DFT results

Crystal & Space group & Case & Method & E_vac − EF [eV] \\
\hline
Cu₂Hg₅Ti₄Te₆S₂ & #164 & (0001) surface & r2SCAN & 5.76 \\
Ru3Pt2 & P63/mmc & (0001) surface & r2SCAN & 5.25 \\
Ta₆NbPdSe & #129 & (001) surface & rev-vdW-DF2 & 4.15 \\
OsIr₂ & #139 & (102) surface & r²SCAN+rVV10 & 5.30 \\
Mn₄SiB₄ & #71 & (001) surface & r2SCAN & 4.95 \\
Ta₁₇Zn₅ & #10 & (001) surface & r2SCAN & 4.35 \\
KWO₃ & #221 & (310) surface & r2SCAN & 3.26 \\
MnGe (manganese monogermanide) & #194 & (112̄4) surface & r2SCAN & 4.42 \\
ordered InTe₀.₇₅Se₀.₂₅ & #13 & (111) surface & r²SCAN+rVV10 & 4.39 \\
Ti₈CN₂ & #12 & (010) surface & r2SCAN & 3.20 \\
C1b MnAuSn & - & (110) surface & r2SCAN & 4.52 \\
ordered Ba₀.₅Ca₀.₅Pd₂Si₂ & #123 & (102) surface & r2SCAN & 3.43 \\